Calculated properties

## intermetallic HfTaGa (space group Fmmm, orthorhombic)
r2SCAN+SOC results
formation enthalpy: -0.42 eV/atom

## Pt2CuAl (space group Fm-3m)
r²SCAN results
formation enthalpy: -0.71 eV/atom